{"formula": "NbSi₂ (niobium disilicide)", "sg": "P6₂22, no. 180", "case": "Al diffusion via vacancies, occupying the Si lattice site, associated with a missing Si atom", "xc": "r²SCAN", "Bader charge of Al (at the transition state) [e]": 1.27, "magnetic moment of Al (at the transition state) [μB]": 0, "relaxation volume (at the transition state) [Å³]": 3.9, "shortest Al-Si distance (at the transition state) [Å]": 2.54, "shortest Al-Nb distance (at the transition state) [Å]": 2.65}
{"formula": "monoclinic hafnium oxide", "sg": "P2₁/c, no. 14", "case": "Al_Hf-Ca_Hf associate, charge -3, atom: Al with 6 O at 1.82 to 2.17 Å, part of the defect", "xc": "r²SCAN", "Bader charge of Al (ground state) [e]": 2.52}
{"formula": "metal-insulator-metal stack (amorphous HfO₂, Ti₃AlC(001) electrodes)", "case": "Al atom (bonded to 1 N at 2.07 Å and 5 Ti at 2.65 to 3.00 Å; bonded to the added N; in the electrode's outer plane) at interstitial N (0.3 Å outside the electrode's outer plane) in a stack", "xc": "r²SCAN", "remark": "one small model of the interface; the stack's own moments are left out", "Bader charge of Al (ground state) [e]": -0.44}
{"formula": "F-covered AlN(0001) (3 F per 4 topmost Al)", "case": "surface Al atom (bonded to 3 N, and to F of the adsorbate; 4.4 Å below the adsorbate-free surface's top heavy atom) beside reacted CF2 (split into C (on Al and N) and 2 × F (on Al)), θ = 1.00 nm⁻²", "xc": "r²SCAN on r²SCAN+rVV10 geometries", "remark": "the slab has an unscreened polarization field; other products may be lower", "Bader charge of Al (ground state) [e]": 2.42, "Bader charge of Al (with the core hole, counting its charge) [e]": 2.75}
{"formula": "rhombohedral perovskite lanthanum aluminate", "case": "Si_Al-V_O associate, charge +1, atom: Al with 5 O at 1.84 to 1.88 Å, 2.0 Å from the defect", "xc": "r²SCAN", "Bader charge of Al (ground state) [e]": 2.37, "change in the Bader charge of Al (from the perfect crystal) [e]": -0.15}
{"formula": "hexagonal La₂O₃(0001) hydroxylated to 10.0 OH groups/nm²", "case": "Al atom (in C2H5Al; bonded to C, and to 3 O of the surface) of the adsorbed product of the step O-H* + O-AlEt2* → (O)2AlEt* + C2H6 (earlier: AlEt3 monomer binds at O-H and loses Et as C2H6), θ = 0.83 nm⁻²", "xc": "r²SCAN on r²SCAN+rVV10 geometries", "remark": "one of several forms of this termination; the surface is metastable, as it has a lower form; the product may have lower forms; a little less sure, as it converged slowly", "Bader charge of Al (with the core hole, counting its charge) [e]": 2.70, "adsorbate's gain of Bader electrons with the core hole (which overstates the charge transfer)": 0.39}
{"formula": "α-alumina", "case": "Si_Al-Oᵢ associate, in the q = -3 charge state", "xc": "r²SCAN", "Bader charge of Al (one atom 3.8 Å from the defect's centre) [e]": 2.51, "Bader charge of O (one atom 3.9 Å from the defect's centre) [e]": -1.64, "Bader charge of Al (one atom 3.9 Å from the defect's centre) [e]": 2.51}
{"formula": "cubic yttrium oxide", "sg": "Ia-3, no. 206", "case": "Al_Y-Zr_Y associate, charge +1, on the Y site with 6 O at 2.28 Å and the Y site with 6 O at 2.25 to 2.33 Å, atom: Al with 4 O at 1.81 to 1.91 Å, part of the defect", "xc": "r²SCAN", "Bader charge of Al (ground state) [e]": 2.47}
{"formula": "IrSi (iridium monosilicide)", "sg": "Pnma, no. 62", "case": "Alᵢ migration, b is the shortest and c the longest lattice vector", "xc": "r²SCAN", "Bader charge of Al (at the transition state) [e]": 2.21, "magnetic moment of Al (at the transition state) [μB]": 0, "relaxation volume (at the transition state) [Å³]": 16.4, "shortest Al-Ir distance (at the transition state) [Å]": 2.37, "shortest Al-Si distance (at the transition state) [Å]": 2.40}
{"formula": "MgO (magnesium oxide)", "case": "Al_Mg-F_O associate, charge 0, atom: Al with 5 O at 1.92 to 2.22 Å, part of the defect", "xc": "r²SCAN", "Bader charge of Al (ground state) [e]": 1.33}
{"formula": "ZnSe (zinc selenide)", "case": "Al_Zn-In_Zn associate, charge 0, atom: Al with 4 Se at 2.45 to 2.58 Å and 1 In at 2.76 Å, part of the defect", "xc": "r²SCAN", "Bader charge of Al (ground state) [e]": 2.08}
{"formula": "Pd₂Si (palladium silicide)", "sg": "P-62m, no. 189", "case": "Alᵢ migration", "xc": "r²SCAN", "Bader charge of Al (at the transition state) [e]": 1.98, "magnetic moment of Al (at the transition state) [μB]": 0, "relaxation volume (at the transition state) [Å³]": 24.8, "shortest Al-Pd distance (at the transition state) [Å]": 2.35, "shortest Al-Si distance (at the transition state) [Å]": 2.43}